DFT results

DFT (LDA) gives a neutral oxygen monovacancy (site 4 of 4) in orthorhombic HfSnGe2O8 (space group Cmm2) (pure-element reservoirs, 24-atom supercell) (remark: doubtful: it includes the strain energy of another functional's geometry) an E_form of 4.66 eV.
DFT-PBEsol gives a neutral cadmium monovacancy in a sheet of cadmium dichloride (Cd-rich environment, 36 atoms per supercell) an E_form of 5.88 eV.
DFT-PBEsol gives a neutral Ti-on-Nb antisite in TiNbCo4 (space group F-43m) (24-atom cell, from the pure elements) (remark: doubtful: it includes the strain energy of another functional's geometry) an E_form of -0.53 eV.
SevenNet-0 (machine-learned potential) gives a neutral gallium monovacancy (site 2 of 3) in rhombohedral InGa3O6 (space group R3) (pure-element reservoirs, 40-atom supercell) an E_form of 8.32 eV.
DFT (r2SCAN) gives a neutral selenium monovacancy (3-fold site) in hexagonal Nb4VSe8 (space group P63/mmc) (pure-element reservoirs, 26-atom supercell) (remark: doubtful: it includes the strain energy of another functional's geometry) an E_form of 3.12 eV.
SevenNet-0 (machine-learned potential) gives a neutral silicon monovacancy in tetragonal Co2HfSi2 (space group I4/mmm) (25-atom supercell, -1.5% in-plane biaxial strain, (001)-oriented in the ordered crystal's frame, pure-element reservoirs) an E_form of 2.75 eV.
DFT-PBEsol gives neutral interstitial fluorine in trigonal Zn6SSe4Te (space group P3m1) (pure-element reservoirs, 36-atom supercell) an E_form of -1.84 eV.
PBE+D3(BJ) gives neutral interstitial lithium in trigonal InAl2As3 (space group P3m1) (pure-element reservoirs, 24-atom supercell) (remark: doubtful: it includes the strain energy of another functional's geometry) an E_form of 0.13 eV.
DFT-PBEsol gives a neutral H interstitial in AlB2-type HfB2 (space group P6/mmm) (under +1.6% of biaxial strain in the (0001) plane, 24-atom cell, Hf-rich) an E_form of 1.49 eV.
DFT-PBE predicts that a neutral hafnium monovacancy in tetragonal Hf2TaC3 (space group I4/mmm) (pure-element reservoirs, 30-atom supercell) has an E_form of 7.34 eV.
rSCAN gives neutral interstitial hydrogen in cubic wolfram (space group Im-3m) (pure-element reservoirs, 32-atom supercell) (remark: doubtful: it includes the strain energy of another functional's geometry) an E_form of 0.92 eV.
PBE+D3 gives a neutral gallium monovacancy (site 3 of 3) in trigonal Ga3AlP2As2 (space group P3m1) (pure-element reservoirs, 32-atom supercell) (remark: doubtful: it includes the strain energy of another functional's geometry) an E_form of 3.55 eV.
DFT (r2SCAN) gives a neutral oxygen monovacancy (site 2 of 2) in rhombohedral Li2TaNbO6 (space group R3) (pure-element reservoirs, 40-atom supercell) an E_form of 6.61 eV.
DFT-PBEsol gives a neutral magnesium monovacancy (site 4 of 4) in monoclinic Mg6CdZnO8 (space group P2/m) (pure-element reservoirs, 32-atom supercell) an E_form of 8.39 eV.
PET-OMat-S (machine-learned potential) gives a neutral Y-on-Ta antisite in M'-YTaO4 (space group P2/c) (24-atom cell, from the pure elements) an E_form of 3.94 eV.
DFT-PBEsol predicts that neutral antisite selenium on the bismuth sublattice in rhombohedral NaBiSe2 (space group R3m) (pure-element reservoirs, 32-atom supercell) has an E_form of 1.68 eV.